Calculated properties

LDA gives NiPt2Zn [P4/mmm] (on the lattice of NiCu2Zn) an average DOS within approximately ±0.2 eV of the Fermi level of 0.933 states/eV per atom and a maximum spin magnetic moment on a single atom of 0.000 μB.
r2SCAN+SOC gives Nb5Fe [P4/mmm] an average DOS within approximately ±0.2 eV of the Fermi level of 1.014 states/eV per atom, a maximum spin magnetic moment on a single atom of 2.087 μB and a max. abs. orbital moment on a single atom of 0.042 μB.
PBEsol predicts that Sc2Se [P6_3mc] has an average DOS within approximately ±0.2 eV of the Fermi level of 1.013 states/eV per atom.
PBEsol+SOC gives YCuMnGe2 [I-4m2] an average DOS within approximately ±0.2 eV of the Fermi level of 0.517 states/eV per atom, a maximum spin magnetic moment on a single atom of 3.083 μB and a max. abs. orbital moment on a single atom of 0.013 μB.
optB88-vdW predicts that TiW5Si4 [P4/mmm] has an average DOS within approximately ±0.2 eV of the Fermi level of 0.783 states/eV per atom.
LDA gives ZrPt2Cu [I4/mmm] an average DOS within approximately ±0.2 eV of the Fermi level of 0.392 states/eV per atom and a mean carrier speed at the Fermi energy of 5.433 10⁵ m/s.
HSE06 predicts that FeCuN [P4/nmm] has an average DOS within approximately ±0.2 eV of the Fermi level of 0.265 states/eV per atom, a degree of spin polarisation around E_F of -24.20 % and a maximum spin magnetic moment on a single atom of 3.781 μB.
HSE06 predicts that Pd4Sn [Cmmm] has an average DOS within approximately ±0.2 eV of the Fermi level of 0.289 states/eV per atom, a G_H of 38.07 GPa, a Hill-averaged Young's modulus of 104.7 GPa, a Poisson's ratio (Hill) of 0.375, a longitudinal wave speed c_L in a polycrystal of 4.281 km/s and a polycrystalline shear wave velocity of 1.915 km/s.
LDA gives WIr2Ni [P4/mmm] an average DOS within approximately ±0.2 eV of the Fermi level of 0.981 states/eV per atom and a mean carrier speed at the Fermi energy of 2.886 10⁵ m/s.
OFR2 gives AgAl [Cmcm] an average DOS within approximately ±0.2 eV of the Fermi level of 0.244 states/eV per atom.
r2SCAN gives gamma′-Pt3Al an average DOS within approximately ±0.2 eV of the Fermi level of 0.651 states/eV per atom and a mean carrier speed at the Fermi energy of 4.017 10⁵ m/s.
r2SCAN+D3(BJ)-ATM gives TaTiC2 [P4/mmm] an average DOS within approximately ±0.2 eV of the Fermi level of 0.280 states/eV per atom, a mean carrier speed at the Fermi energy of 7.296 10⁵ m/s, a Drude plasma energy ħω_p averaged over directions of 6.422 eV, a Drude plasma frequency for light polarized in the basal plane of 6.421 eV, an ω_p ∥ c of 6.422 eV and a product of resistivity and electron mean free path, averaged over directions of 9.472 10⁻¹⁶ Ω m².
r2SCAN gives MgZr3N [Pmmm] (at 12 GPa) an average DOS within approximately ±0.2 eV of the Fermi level of 0.548 states/eV per atom.
r2SCAN predicts that NbAg2Cu [P4/mmm] (on the lattice of NbRu2Cu) has an average DOS within approximately ±0.2 eV of the Fermi level of 0.803 states/eV per atom, a mean carrier speed at the Fermi energy of 3.234 10⁵ m/s, a degree of spin polarisation around E_F of -35.58 %, a maximum spin magnetic moment on a single atom of 1.482 μB, a Drude plasma energy ħω_p averaged over directions of 4.809 eV and a Drude plasma frequency for light polarized in the basal plane of 4.791 eV.
HSE06 predicts that ordered In0.5Al0.5 [C2/m] (remark: doubtful: it relaxed to a cell whose proportions differ from the given one's by over 8%) has an average DOS within approximately ±0.2 eV of the Fermi level of 0.339 states/eV per atom and a mean carrier speed at the Fermi energy of 15.79 10⁵ m/s.
HSE06 gives ScPt2In [P4/mmm] an average DOS within approximately ±0.2 eV of the Fermi level of 0.336 states/eV per atom, a mean carrier speed at the Fermi energy of 7.267 10⁵ m/s, a G_H of 54.30 GPa, a Hill-averaged Young's modulus of 145.8 GPa, a stiffness matrix element C11 of 198.6 GPa and a stiffness matrix element C12 of 150.6 GPa.
HSE12s+SOC predicts that Zr2AuZn [Pmm2] has an average DOS within approximately ±0.2 eV of the Fermi level of 0.807 states/eV per atom and a mean carrier speed at the Fermi energy of 3.080 10⁵ m/s.
optB86b-vdW gives Y4Sn2N [I4/mmm] an average DOS within approximately ±0.2 eV of the Fermi level of 0.811 states/eV per atom.
LDA gives Nb4Al3 [P6/mmm] an average DOS within approximately ±0.2 eV of the Fermi level of 0.931 states/eV per atom.
LDA predicts that Nb2Si [P-62m] has an average DOS within approximately ±0.2 eV of the Fermi level of 0.939 states/eV per atom.
MS-PBEl gives Zr3Au [P4/mmm] (on the lattice of Nb3Au) an average DOS within approximately ±0.2 eV of the Fermi level of 1.152 states/eV per atom and a mean carrier speed at the Fermi energy of 3.496 10⁵ m/s.
r2SCAN gives Ti4Pt [R-3m] (on the lattice of V4Pt) an average DOS within approximately ±0.2 eV of the Fermi level of 1.105 states/eV per atom.
WC gives Mn2Ge [P6_3/mmc] (+1% biaxial strain in the (0001) plane) an average DOS within approximately ±0.2 eV of the Fermi level of 0.926 states/eV per atom, a degree of spin polarisation around E_F of -27.49 % and a maximum spin magnetic moment on a single atom of 2.673 μB.
LDA predicts that Ge2Si2C [R3m] (+1.2% biaxial strain in the (0001) plane) has an average DOS within approximately ±0.2 eV of the Fermi level of 0.107 states/eV per atom, a strain energy per atom of 2.750 meV per atom and a direction-averaged in-plane stress σ_ip (positive for tension) of 2.344 GPa.